1. NiSn (P63/mmc, No. 194): DFT (r2SCAN) interband ε2 (3 eV) 16, interband ε2 (5 eV) 7.5